{"compound": "La6GaSi2", "space_group": "Immm", "method": "r2SCAN meta-GGA", "bulk modulus B_0 [GPa]": 42}
{"compound": "BaNd2ZnS5", "space_group": "I4/mcm", "method": "r2SCAN meta-GGA", "bulk modulus B_0 [GPa]": 67}